Simulation summary

crystal, space group, functional, remark, result
InBaSr2, P4mm, SevenNet-0 (machine-learned potential), -, atomic volume 46.0 Å³ per atom
AlNaS2, I-4m2, PBEsol, -, atomic volume 20.0 Å³ per atom
Cu3NiSc4, P4/mmm, PBEsol, -, formation enthalpy -0.33 eV per atom
Pt6InGe, P4/mmm, PBEsol, -, elastic stiffness constant C33 319.9 GPa; elastic stiffness constant C44 82.89 GPa; VRH Poisson's ratio 0.365; longitudinal sound speed in the polycrystalline material 4.241 km s⁻¹; polycrystalline shear wave velocity 1.955 km s⁻¹; θD from elastic constants 263.4 K
Cs2SrCd2S4, C2/m, SevenNet-l3i5 (machine-learned potential), -, VRH shear modulus G 11.80 GPa; VRH-averaged elastic modulus E 30.38 GPa; VRH Poisson's ratio 0.288; longitudinal sound speed in the polycrystalline material 3.099 km s⁻¹; polycrystalline shear wave velocity 1.692 km s⁻¹; θD from elastic constants 177.6 K
GaAg3Ba, I4mm, PET-OMAD-S (machine-learned potential), -, incompressibility 56 GPa
Ge4S2SeTe, Cm, r2SCAN, doubtful: it relaxed to a cell whose proportions differ from the given one's by over 8%, atomic volume 23.9 Å³ per atom
Ir6WNb, P-6m2, LDA, -, atomic volume 14.3 Å³ per atom